rVV10 predicts that PtZrSe3Te (P3m1) (constrained to the HfZrSe3Te lattice) (remark: without LO-TO splitting) has a highest Γ-point phonon frequency of 235 1/cm. PBEsol gives BaMgPtO3 (C2/m) (remark: without LO-TO splitting) a highest Γ-point phonon frequency of 633 1/cm. PBEsol gives Ag2GeSSe2 (Imm2) (remark: without LO-TO splitting) a highest Γ-point phonon frequency of 279 1/cm. SevenNet-l3i5 (machine-learned potential) predicts that CaLaPdZn2 (Imm2) ((100) in-plane biaxial strain of -1.2%) (remark: without LO-TO splitting) has a highest Γ-point phonon frequency of 227 1/cm. PET-MAD-S 1.6 (machine-learned potential) gives hcp Ru (uniaxially strained by +1% along [1-100]) (remark: without LO-TO splitting) a highest Γ-point phonon frequency of 226 1/cm. r2SCAN gives GeSi2 (I41/amd) (+1% uniaxial strain along [100]) (remark: without LO-TO splitting) a highest Γ-point phonon frequency of 490 1/cm. PBEsol predicts that C54 TiGe2 (Fddd) (uniaxially strained by -1% along [001]) (remark: without LO-TO splitting) has a highest Γ-point phonon frequency of 329 1/cm. PET-MAD-S 1.6 (machine-learned potential) gives BeZn3S3Te (P3m1) (remark: without LO-TO splitting) a highest Γ-point phonon frequency of 594 1/cm. HSE06 gives Pb4CdS3Se2 (I4mm) ((110) in-plane biaxial strain of +2.25%) (remark: without LO-TO splitting) a highest Γ-point phonon frequency of 230 1/cm. r2SCAN gives InGa2Al3As6 (P3m1) (+1.5% biaxial strain in the (0001) plane) (remark: without LO-TO splitting) a highest Γ-point phonon frequency of 376 1/cm. PBEsol gives CaIrMnSi2 (I-4m2) (remark: without LO-TO splitting) a highest Γ-point phonon frequency of 387 1/cm. r2SCAN predicts that GaAlB3N5 (R3m) (remark: without LO-TO splitting) has a highest Γ-point phonon frequency of 1237 1/cm. r²SCAN+D3(BJ) predicts that Hf2ZrS4Te2 (P3m1) (P = 2 GPa) (remark: without LO-TO splitting) has a highest Γ-point phonon frequency of 326 1/cm. PBEsol predicts that Y3InN (Pm-3m) ((001) in-plane biaxial strain of +2.25%) (remark: without LO-TO splitting) has a highest Γ-point phonon frequency of 437 1/cm. HISS predicts that AgTeF6 (Fm-3m) ((111) in-plane biaxial strain of +2.4%) (remark: without LO-TO splitting) has a highest Γ-point phonon frequency of 532 1/cm. HSE06 predicts that CaLaIr (P3m1) (constrained to the SrLaIr lattice) (remark: without LO-TO splitting) has a highest Γ-point phonon frequency of 164 1/cm. r2SCAN predicts that LuScIn2N4 (I4/mmm) (P = 8 GPa) (remark: without LO-TO splitting) has a highest Γ-point phonon frequency of 534 1/cm. PET-OMat-S (machine-learned potential) gives TiZrAg (I4mm) (remark: without LO-TO splitting) a highest Γ-point phonon frequency of 247 1/cm. SevenNet-0+D3(BJ) (machine-learned potential) gives HfTiGe2O8 (Cm) (remark: without LO-TO splitting) a highest Γ-point phonon frequency of 811 1/cm. PET-OMat-S+D3(BJ) (machine-learned potential) predicts that Na2LiTaS4 (P-42m) (remark: without LO-TO splitting) has a highest Γ-point phonon frequency of 468 1/cm. PBEsol predicts that Nb3Rh (Fm-3m) (remark: without LO-TO splitting) has a highest Γ-point phonon frequency of 227 1/cm. PET-OMAD-S (machine-learned potential) predicts that Hg7SeTe6 (R3m) (remark: without LO-TO splitting) has a highest Γ-point phonon frequency of 160 1/cm. PET-MAD-S 1.6 (machine-learned potential) gives CuGaSe2 (P3m1) (remark: without LO-TO splitting) a highest Γ-point phonon frequency of 280 1/cm. In the lab, CuGaSe2 (chalcopyrite, I-42d) shows a highest zone-centre phonon of 273 cm⁻¹ (single crystal, E mode, Raman). PBEsol predicts that Hf2Ta2C3 (I4/mmm) (remark: without LO-TO splitting) has a highest Γ-point phonon frequency of 715 1/cm. HSE06 gives CoMgSb (F-43m) (remark: without LO-TO splitting) a highest Γ-point phonon frequency of 266 1/cm. PBEsol gives purple plague (AuAl2) (Fm-3m) ((001) in-plane biaxial strain of -1.2%) (remark: without LO-TO splitting) a highest Γ-point phonon frequency of 276 1/cm. PET-OMAD-S (machine-learned potential) gives NaLiTeO4 (I-4) (+0.8% uniaxial strain along [110]) (remark: without LO-TO splitting) a highest Γ-point phonon frequency of 775 1/cm. PBEsol gives CsRb2Na3Sb2 (R-3m) (remark: without LO-TO splitting) a highest Γ-point phonon frequency of 249 1/cm. r²SCAN+D3(BJ) gives LiYCl4 (C2/m) (remark: without LO-TO splitting) a highest Γ-point phonon frequency of 312 1/cm. PBEsol gives Ta2VSiC4 (P3m1) (constrained to the Ta2NbSiC4 lattice) (remark: without LO-TO splitting) a highest Γ-point phonon frequency of 638 1/cm. PET-MAD-S 1.6 (machine-learned potential) predicts that InAl5AsSb5 (P3m1) ((11-20) in-plane biaxial strain of +3%) (remark: without LO-TO splitting) has a highest Γ-point phonon frequency of 335 1/cm. PBEsol predicts that TaZn3 (P-6m2) (remark: without LO-TO splitting) has a highest Γ-point phonon frequency of 224 1/cm.